DFT results

r2SCAN run on ordered Cs2Li2CuGaSe2.5S1.5 (C2, no. 5), (1 0 0) face finished: surface formation energy = 0.4 J/m^2